According to DFT (PBEsol), CaIn2 (Fd-3m) has a density of states within about 0.4 eV of the Fermi level of 0.483 states/eV per atom.

At the DFT (PBE) level, YScIn (P3m1) (2 + 2 superlattice) shows a formation energy of -0.38 eV/atom.

According to DFT-LDA, Ba₂AsPBr₂ (Pc) (4 + 4 superlattice) (remark: doubtful: it includes the strain energy of another functional's geometry) has a formation energy of -1.09 eV/atom.

At the r²SCAN+rVV10 level, a two-dimensional (2D) nanosheet of MoSTe (two layers, turned 180°, Te over Mo) shows a binding energy of the two layers of 0.365 J/m².